Calculated properties

PBEsol run on amorphous Ru36Ta54N10 (a-Ru36Ta54N10), generated by melt quenching (remark: a learned potential made the glass) finished: typical nearest N–N distance = 3.14 Å, characteristic distance from N to its nearest Ru neighbour = 2.97 Å, characteristic distance from N to its nearest Ta neighbour = 2.07 Å, typical nearest Ru–Ru distance = 2.70 Å, characteristic distance from Ru to its nearest Ta neighbour = 2.52 Å, typical nearest Ta–Ta distance = 2.83 Å